Calculated properties

Formula & Symmetry & Case & Theory & Result \\
\hline
ordered Sr$_{0.5}$Ca$_{0.5}$NiSnGe$_2$ & Aem2, orthorhombic & 2:2 superlattice & PET-OMat-S (machine-learned potential) & bulk modulus 69 GPa \\
scandium bismuth antimonide (Sc$_2$BiSb) & P3m1, trigonal & 4:4 superlattice & DFT (PBEsol) & E$_{form}$ -0.85 eV/atom \\